Simulation summary

| Compound | Space group | Case | Theory | Remark | Harm. freq. [1/cm] |
|---|---|---|---|---|---|
| Si (001) (2×1 phase, H-capped elsewhere) | - | band of the Si-Si stretch of SiH2 bonded to two Si (mixed with the Si-Si stretch of SiH3 bonded to Si; one mode per cell) at the reacting site after the step Si2H6(g) → Si2H5* + H* (at the two atoms of one dimer (bare Si and bare Si)), 2.4 nm² supercell | GGA-PBEsol | the product may have lower forms | 460 |
| ZnTe | F-43m | P on Te's site next to interstitial H, charge 0, C3v symmetry, local vibrational mode: the 6th highest of 7 found about its light atoms, mostly of atoms other than the defect's H and P, 2-fold degenerate, in a phonon gap | r²SCAN | its lab check passed, but had no case like this; the defect has a further local mode, which wasn't calculated | 156 |
| baddeleyite (ZrO₂) | - | nearest-neighbor Fᵢ–Si_Zr pair, charge -1, C1 symmetry, local vibrational mode: the highest of 4, shared by the defect's Si and F | HSE06 at r²SCAN's lattice | its lab check passed, but had no case like this | 1075 |
| amorphous SiO₂ with a surface OH density of 4.1 nm⁻² | - | band of the bend of OH bonded to Hf and Si (the higher in wavenumber of 2 such; one mode per cell) at the reacting site before the step (O)2HfCl2* + H2O → (O)2HfCl(OH)* + HCl (earlier: HfCl4 binds at O-H and loses Cl as HCl, then the grafted group loses Cl as HCl to another O-H), 1.5 nm² supercell | rev-vdW-DF2 | such values missed their lab check in r2SCAN+rVV10; one small patch, and a learned potential made the glass | 998 |